{"formula": "reaction IrCp(CO)2* + O* → Ir(CO)2* + cyclo[CH(O)CHCHCHCH]* on Ir(211) precovered with 7.7 O per nm²", "case": "lateral cell area: 1.82 nm²", "xc": "harmonic transition-state theory on RPBE//rev-vdW-DF2", "remark": "an adsorbed state may be short-lived; a lower path, on which other bonds change too, may exist; only an estimate, as no saddle converged; may be too fast, as any rise to the separated fragments isn't counted", "log10 of the forward rate constant in s⁻¹ (200 °C, per site at unit coverages)": -12.5, "log10 of the forward rate constant in s⁻¹ (300 °C, per site at unit coverages)": -8.0, "log10 of the forward rate constant in s⁻¹ (400 °C, per site at unit coverages)": -4.8}
{"formula": "adsorbed (CH3)2NNH2 splitting into adsorbed N(CH3)2 and NH2 on Ru(0001) predosed with 1.3 PhEt per nm²", "case": "1.59 nm² cell, PhEt: ethylbenzene", "xc": "harmonic transition-state theory on rev-vdW-DF2", "remark": "this method missed its lab check on clean surfaces' barriers; may be too fast, as any rise to the separated fragments isn't counted", "log10 of the forward rate constant in s⁻¹ (200 °C)": 10.2, "log10 of the forward rate constant in s⁻¹ (300 °C)": 10.8, "log10 of the forward rate constant in s⁻¹ (400 °C)": 11.2}
{"formula": "cyclo[C(CH3)(O)CHCHCHCH]_ads → cyclo[C(CH3)(O)CHCCHCH]_ads + H_ads at the rhodium (100) surface", "xc": "harmonic transition-state theory on rev-vdW-DF2", "remark": "this method missed its lab check on barriers", "log10 of the forward rate constant in s⁻¹ (200 °C)": 5.4, "log10 of the forward rate constant in s⁻¹ (300 °C)": 6.8, "log10 of the forward rate constant in s⁻¹ (400 °C)": 7.8, "log10 of the backward rate constant in s⁻¹ (300 °C, per site at unit coverages)": 9.1}
{"formula": "SiH3Cl* → SiH3* + Cl* on Co/Si-terminated CoSi(100) with 8.5 Cl per nm² already adsorbed", "case": "lateral cell area: 1.17 nm²", "xc": "harmonic transition-state theory on optB88-vdW//rev-vdW-DF2", "remark": "the same calculation in rev-vdW-DF2 missed its lab check on clean surfaces' barriers; the surface itself rearranges; an adsorbed state may be short-lived; the saddle has no imaginary mode on a rigid slab; the layer rearranges into a higher form than its reference, and a lower one may exist", "log10 of the forward rate constant in s⁻¹ (200 °C)": -29.0, "log10 of the forward rate constant in s⁻¹ (300 °C)": -22.2, "log10 of the forward rate constant in s⁻¹ (400 °C)": -17.4}
{"formula": "reaction Ni(Me-amd)2* → Ni(Me-amd)* + Me-amd* on Ni/Si-terminated NiSi(111) precovered with 1.3 Me-amd per nm²", "case": "1.54 nm² cell, Me-amd: N,N'-dimethylacetamidinate", "xc": "harmonic transition-state theory on optB88-vdW//rev-vdW-DF2", "remark": "the same calculation in rev-vdW-DF2 missed its lab check on clean surfaces' barriers; the surface itself rearranges; may be too fast, as any rise to the separated fragments isn't counted", "log10 of the forward rate constant in s⁻¹ (200 °C)": 7.9, "log10 of the forward rate constant in s⁻¹ (300 °C)": 8.9, "log10 of the forward rate constant in s⁻¹ (400 °C)": 9.6, "log10 of the reaction probability per collision from the gas (300 °C, if the layer doesn't block it)": 0.0}
{"formula": "the reaction Mo(C6H6)2(NH3)* → Mo(C6H6)2* + NH3* on Mo/N-terminated β-Mo2N(001)", "xc": "harmonic transition-state theory on RPBE//rev-vdW-DF2", "remark": "an adsorbate's ring lies on the surface, and has nearly left its metal; no saddle, as the path falls straight to the products", "log10 of the forward rate constant in s⁻¹ (200 °C)": 4.1, "log10 of the forward rate constant in s⁻¹ (300 °C)": 6.1, "log10 of the forward rate constant in s⁻¹ (400 °C)": 7.3}
{"formula": "the reaction CH3Br* → CH3* + Br* on Al-terminated D023-ZrAl3(110)", "xc": "harmonic transition-state theory on optB88-vdW//rev-vdW-DF2", "remark": "the same calculation in rev-vdW-DF2 missed its lab check on barriers", "log10 of the forward rate constant in s⁻¹ (200 °C)": 11.4, "log10 of the forward rate constant in s⁻¹ (300 °C)": 11.8, "log10 of the forward rate constant in s⁻¹ (400 °C)": 12.0, "log10 of the backward rate constant in s⁻¹ (300 °C, per site at unit coverages)": -6.2, "log10 of the reaction probability per collision from the gas (300 °C)": -0.1}
{"formula": "the reaction Ti(NH3)CpCl* → Ti(NH3)(Cp)* + Cl* on N/Ti-terminated TiN(100)", "xc": "harmonic transition-state theory on r2SCAN+rVV10//rev-vdW-DF2", "remark": "the same calculation in rev-vdW-DF2 missed its lab check on barriers", "log10 of the forward rate constant in s⁻¹ (200 °C)": 4.7, "log10 of the forward rate constant in s⁻¹ (300 °C)": 6.4, "log10 of the forward rate constant in s⁻¹ (400 °C)": 7.4}
{"formula": "the reaction Rh(acac)2* + H* → Rh(acac)* + Hacac* on Al/Rh-terminated RhAl(110)", "case": "Hacac: acetylacetone (enol), acac: acetylacetonate", "xc": "harmonic transition-state theory on rev-vdW-DF2", "remark": "this method missed its lab check on barriers; the saddle is only one stage's, and another may be higher; a lower path, on which other bonds change too, may exist; the barrier may be far too high, as the path may not begin at the reactant's lowest pose; DFT didn't follow the whole path", "log10 of the forward rate constant in s⁻¹ (300 °C, per site at unit coverages)": -0.9, "log10 of the forward rate constant in s⁻¹ (400 °C, per site at unit coverages)": 1.3, "log10 of the backward rate constant in s⁻¹ (300 °C, per site at unit coverages)": 1.3}
{"formula": "reaction Ti(N(CH3)2)2Cl2* → Ti(N(CH3)2)2Cl* + Cl* on Al-terminated γ-TiAl(110) precovered with 6.6 H per nm²", "case": "lateral cell area: 1.37 nm²", "xc": "harmonic transition-state theory on RPBE//rev-vdW-DF2", "remark": "the layer rearranges into a lower form than its reference; counts from the reactant's rearranged layer; may be too fast, as any rise to the separated fragments isn't counted", "log10 of the forward rate constant in s⁻¹ (200 °C)": 9.2, "log10 of the forward rate constant in s⁻¹ (300 °C)": 9.9, "log10 of the forward rate constant in s⁻¹ (400 °C)": 10.5}
{"formula": "reaction Al(C2H5)2(EtCp)* → Al(C2H5)2* + (EtCp)* on Al-terminated RuAl(100)", "xc": "harmonic transition-state theory on r2SCAN+rVV10//rev-vdW-DF2", "remark": "the same calculation in rev-vdW-DF2 missed its lab check on barriers; an adsorbate's ring lies on the surface, and has nearly left its metal; no saddle, and the path may rise further", "log10 of the forward rate constant in s⁻¹ (200 °C)": 11.0, "log10 of the forward rate constant in s⁻¹ (300 °C)": 11.3, "log10 of the forward rate constant in s⁻¹ (400 °C)": 11.5}
{"formula": "F transfer to the surface (NbF5* → NbF4* + F*) on the Si-terminated NbSi2(10-12) slab with a preadsorbed Cl layer of 7.8 atoms nm⁻²", "case": "lateral cell area: 1.53 nm²", "xc": "harmonic transition-state theory on optB88-vdW//rev-vdW-DF2", "remark": "the same calculation in rev-vdW-DF2 missed its lab check on clean surfaces' barriers; the surface itself rearranges; the layer rearranges into a lower form than its reference; the layer has a lower arrangement that the search missed; counts from the reactant's rearranged layer; may be too fast, as any rise to the separated fragments isn't counted", "log10 of the forward rate constant in s⁻¹ (200 °C)": 5.3, "log10 of the forward rate constant in s⁻¹ (300 °C)": 6.4, "log10 of the forward rate constant in s⁻¹ (400 °C)": 7.1}
{"formula": "bond-breaking step SiI2CH3* → CH3* + SiI2* on C54-TiSi2(131) (a < b < c) terminated in Si/Ti", "xc": "harmonic transition-state theory on optB88-vdW//rev-vdW-DF2", "remark": "the same calculation in rev-vdW-DF2 missed its lab check on barriers; only an estimate, as no saddle converged", "log10 of the forward rate constant in s⁻¹ (200 °C)": -1.3, "log10 of the forward rate constant in s⁻¹ (300 °C)": 1.3, "log10 of the forward rate constant in s⁻¹ (400 °C)": 3.1, "log10 of the backward rate constant in s⁻¹ (300 °C, per site at unit coverages)": 7.9}
{"formula": "the reaction SiBrI2* → SiI2* + Br* on Si-terminated HfSi(210) (axes b < c < a)", "xc": "harmonic transition-state theory on rev-vdW-DF2", "remark": "this method missed its lab check on barriers; the saddle is mainly another motion than the bond's breaking; further bonds break past the saddle", "log10 of the forward rate constant in s⁻¹ (200 °C)": 12.0, "log10 of the forward rate constant in s⁻¹ (300 °C)": 12.1, "log10 of the forward rate constant in s⁻¹ (400 °C)": 12.1, "log10 of the backward rate constant in s⁻¹ (300 °C, per site at unit coverages)": 7.7}
{"formula": "reaction Sc(MeCp)2* + H* → Sc(MeCp)* + MeCpH* on Sc/Si-terminated ScSi(010) (axes c < a < b)", "case": "MeCpH: 1-methylcyclopentadiene", "xc": "harmonic transition-state theory on optB88-vdW//rev-vdW-DF2", "remark": "the same calculation in rev-vdW-DF2 missed its lab check on barriers; the saddle is only one stage's, and another may be higher; DFT didn't follow the whole path", "log10 of the forward rate constant in s⁻¹ (200 °C, per site at unit coverages)": -11.2, "log10 of the forward rate constant in s⁻¹ (300 °C, per site at unit coverages)": -6.9, "log10 of the forward rate constant in s⁻¹ (400 °C, per site at unit coverages)": -3.8, "log10 of the backward rate constant in s⁻¹ (300 °C, per site at unit coverages)": 10.2}
{"formula": "H-transfer step from adsorbed CHCHCHCHCO to the Pt(111) surface, CHCHCHCHCO* → CCHCHCHCO* + H*", "xc": "harmonic transition-state theory on optB88-vdW//rev-vdW-DF2", "remark": "the same calculation in rev-vdW-DF2 missed its lab check on barriers", "log10 of the forward rate constant in s⁻¹ (200 °C)": 7.1, "log10 of the forward rate constant in s⁻¹ (300 °C)": 8.2, "log10 of the forward rate constant in s⁻¹ (400 °C)": 9.0, "log10 of the backward rate constant in s⁻¹ (300 °C, per site at unit coverages)": 7.3}
{"formula": "reaction of adsorbed MoO2I2 with adsorbed Al to give adsorbed MoO2I and adsorbed AlI on Mo(110) pre-covered with 14.3 Al atoms per nm²", "case": "lateral cell area: 1.12 nm²", "xc": "harmonic transition-state theory on r2SCAN+rVV10//rev-vdW-DF2", "remark": "the same calculation in rev-vdW-DF2 missed its lab check on clean surfaces' barriers; it may split as it lands; only an estimate, as no saddle converged; may be too fast, as any rise to the separated fragments isn't counted", "log10 of the forward rate constant in s⁻¹ (200 °C, per site at unit coverages)": 3.7, "log10 of the forward rate constant in s⁻¹ (300 °C, per site at unit coverages)": 5.3, "log10 of the forward rate constant in s⁻¹ (400 °C, per site at unit coverages)": 6.3}
{"formula": "the reaction Al(CH3)2Cl* → Al(CH3)2* + Cl* on Al-terminated Al3Ti(110) precovered with 8.6 Br per nm²", "case": "1.4 nm² cell", "xc": "harmonic transition-state theory on r2SCAN+rVV10//rev-vdW-DF2", "remark": "the same calculation in rev-vdW-DF2 missed its lab check on clean surfaces' barriers; the surface itself rearranges; the layer rearranges into a lower form than its reference; the layer has a lower arrangement that the search missed; counts from the reactant's rearranged layer; the top may be too high, as its layer is in a higher form than the reactant's; may include a further rebuilding of the surface; may be too fast, as any rise to the separated fragments isn't counted", "log10 of the forward rate constant in s⁻¹ (200 °C)": -4.5, "log10 of the forward rate constant in s⁻¹ (300 °C)": -1.7, "log10 of the forward rate constant in s⁻¹ (400 °C)": 0.2}
{"formula": "reaction Me-amd* → CH3CNCH3* + CH3N* on Al/Cu-terminated η2-CuAl(001) (axes b < c < a)", "case": "Me-amd: N,N'-dimethylacetamidinate", "xc": "harmonic transition-state theory on r2SCAN+rVV10//rev-vdW-DF2", "remark": "the same calculation in rev-vdW-DF2 missed its lab check on barriers; a much lower path may exist", "log10 of the forward rate constant in s⁻¹ (200 °C)": -1.9, "log10 of the forward rate constant in s⁻¹ (300 °C)": 0.6, "log10 of the forward rate constant in s⁻¹ (400 °C)": 2.4, "log10 of the backward rate constant in s⁻¹ (300 °C, per site at unit coverages)": 5.1}
{"formula": "surface reaction SiClOCH3(a) → CH3O(a) + SiCl(a) on ZrSi2(021) terminated by Si (cell with c < a < b)", "xc": "harmonic transition-state theory on optB88-vdW//rev-vdW-DF2", "remark": "the same calculation in rev-vdW-DF2 missed its lab check on barriers; the barrier may be too low, as DFT didn't follow the whole path", "log10 of the forward rate constant in s⁻¹ (200 °C)": 5.8, "log10 of the forward rate constant in s⁻¹ (300 °C)": 6.9, "log10 of the forward rate constant in s⁻¹ (400 °C)": 7.6, "log10 of the backward rate constant in s⁻¹ (300 °C, per site at unit coverages)": 1.3}
{"formula": "reaction Ni(acac)2* → Ni(CH3C(O)CC(CH3)O)(acac)* + H* on Al/Ni-terminated NiAl(110) precovered with 3.0 C2H5 per nm²", "case": "1.64 nm² cell, acac: acetylacetonate", "xc": "harmonic transition-state theory on r2SCAN+rVV10//rev-vdW-DF2", "remark": "the same calculation in rev-vdW-DF2 missed its lab check on clean surfaces' barriers; may be too fast, as any rise to the separated fragments isn't counted", "log10 of the forward rate constant in s⁻¹ (200 °C)": -12.1, "log10 of the forward rate constant in s⁻¹ (300 °C)": -8.0, "log10 of the forward rate constant in s⁻¹ (400 °C)": -5.2}
{"formula": "reaction MoH2Cp2* → MoHCp2* + H* on Si-terminated tetragonal MoSi2(112) precovered with 7.3 H per nm²", "case": "lateral cell area: 1.65 nm²", "xc": "harmonic transition-state theory on rev-vdW-DF2", "remark": "this method missed its lab check on clean surfaces' barriers; the surface itself rearranges; may be too fast, as any rise to the separated fragments isn't counted", "log10 of the forward rate constant in s⁻¹ (200 °C)": 6.7, "log10 of the forward rate constant in s⁻¹ (300 °C)": 7.8, "log10 of the forward rate constant in s⁻¹ (400 °C)": 8.5}
{"formula": "H transfer to the surface (SiH4* → SiH3* + H*) on the Si-terminated Mo3Si(110) slab with a preadsorbed Cl layer of 8.9 atoms nm⁻²", "case": "lateral cell area: 1.35 nm²", "xc": "harmonic transition-state theory on optB88-vdW//rev-vdW-DF2", "remark": "the same calculation in rev-vdW-DF2 missed its lab check on clean surfaces' barriers; the layer rearranges into a higher form than its reference, and a lower one may exist", "log10 of the forward rate constant in s⁻¹ (200 °C)": -4.0, "log10 of the forward rate constant in s⁻¹ (300 °C)": -1.6, "log10 of the forward rate constant in s⁻¹ (400 °C)": 0.1, "log10 of the backward rate constant in s⁻¹ (300 °C, per site at unit coverages)": 7.7, "log10 of the reaction probability per collision from the gas (300 °C, if the layer doesn't block it)": -13.4}
{"formula": "the reaction CH2NH* → CH2N* + H* on Al-terminated Ni2Al3(10-11)", "xc": "harmonic transition-state theory on rev-vdW-DF2", "remark": "this method missed its lab check on barriers; the surface itself rearranges", "log10 of the forward rate constant in s⁻¹ (200 °C)": -1.9, "log10 of the forward rate constant in s⁻¹ (300 °C)": 0.8, "log10 of the forward rate constant in s⁻¹ (400 °C)": 2.7, "log10 of the backward rate constant in s⁻¹ (300 °C, per site at unit coverages)": -1.3, "log10 of the reaction probability per collision from the gas (300 °C)": 0.0}
{"formula": "reaction CH3O* + NH3* → CH3OH* + NH2* on the Hf/N-terminated HfN(100) surface", "xc": "harmonic transition-state theory on rev-vdW-DF2", "remark": "this method missed its lab check on barriers; a lower minimum lies just before the saddle", "log10 of the forward rate constant in s⁻¹ (200 °C, per site at unit coverages)": 1.0, "log10 of the forward rate constant in s⁻¹ (300 °C, per site at unit coverages)": 2.8, "log10 of the forward rate constant in s⁻¹ (400 °C, per site at unit coverages)": 4.1}
{"formula": "dissociation of adsorbed SiCl2N(CH3)2 into adsorbed SiClN(CH3)2 and Cl on the Si/Ti-terminated Ti5Si3(0001) surface", "xc": "harmonic transition-state theory on rev-vdW-DF2", "remark": "this method missed its lab check on barriers; the program warned about an electronic state; the barrier may be too low, as DFT didn't follow the whole path", "log10 of the forward rate constant in s⁻¹ (200 °C)": 3.7, "log10 of the forward rate constant in s⁻¹ (300 °C)": 5.4, "log10 of the forward rate constant in s⁻¹ (400 °C)": 6.5, "log10 of the backward rate constant in s⁻¹ (300 °C, per site at unit coverages)": -6.2}
{"formula": "TaSi2(10-12) surface reaction Ta(CH3)3Cl2* → Ta(CH3)3Cl* + Cl* (Si-terminated slab, 11.8 at./nm² of preadsorbed Si)", "case": "lateral cell area: 1.53 nm²", "xc": "harmonic transition-state theory on RPBE//rev-vdW-DF2", "remark": "no saddle, as the path falls straight to the products; may be too fast, as any rise to the separated fragments isn't counted; the reactant is unbound in this method, so this means little", "log10 of the forward rate constant in s⁻¹ (200 °C)": 13.0, "log10 of the forward rate constant in s⁻¹ (300 °C)": 13.1, "log10 of the forward rate constant in s⁻¹ (400 °C)": 13.1}
{"formula": "reaction Al(iPr-amd)* → Al* + iPr-amd* on Al/Cu-terminated θ-CuAl2(101)", "case": "iPr-amd: N,N'-diisopropylacetamidinate", "xc": "harmonic transition-state theory on rev-vdW-DF2", "remark": "this method missed its lab check on barriers; the saddle has no imaginary mode on a rigid slab; the surface itself rearranges", "log10 of the forward rate constant in s⁻¹ (200 °C)": 5.9, "log10 of the forward rate constant in s⁻¹ (300 °C)": 6.9, "log10 of the forward rate constant in s⁻¹ (400 °C)": 7.6, "log10 of the backward rate constant in s⁻¹ (300 °C, per site at unit coverages)": 8.3}
{"formula": "surface reaction Ta(HI)(NH)I4* → Ta(NH)I4* + HI* on the N termination of ε-phase TaN(10-11)", "xc": "harmonic transition-state theory on RPBE//rev-vdW-DF2", "remark": "further bonds break past the saddle", "log10 of the forward rate constant in s⁻¹ (200 °C)": 11.9, "log10 of the forward rate constant in s⁻¹ (300 °C)": 12.0, "log10 of the forward rate constant in s⁻¹ (400 °C)": 12.0}
{"formula": "reaction Si3H8* → SiH3SiHSiH3* + H* on Si-terminated IrSi(011) (axes b < a < c) precovered with 2.5 CH2CHCH2 per nm²", "case": "lateral cell area: 1.57 nm²", "xc": "harmonic transition-state theory on r2SCAN+rVV10//rev-vdW-DF2", "remark": "the same calculation in rev-vdW-DF2 missed its lab check on clean surfaces' barriers; it may split as it lands; the layer rearranges into a higher form than its reference, and a lower one may exist", "log10 of the forward rate constant in s⁻¹ (200 °C)": 4.1, "log10 of the forward rate constant in s⁻¹ (300 °C)": 5.4, "log10 of the forward rate constant in s⁻¹ (400 °C)": 6.4}
{"formula": "the reaction Al(EtCp)Cl2* → AlCl2* + (EtCp)* on Al/Co-terminated CoAl(110)", "xc": "harmonic transition-state theory on r2SCAN+rVV10//rev-vdW-DF2", "remark": "the same calculation in rev-vdW-DF2 missed its lab check on barriers; an adsorbate's ring lies on the surface, and has nearly left its metal; the energy of spin polarization is rev-vdW-DF2's; the program warned about an electronic state; the slab's lower magnetic state isn't used", "log10 of the forward rate constant in s⁻¹ (200 °C)": 6.1, "log10 of the forward rate constant in s⁻¹ (300 °C)": 7.4, "log10 of the forward rate constant in s⁻¹ (400 °C)": 8.3}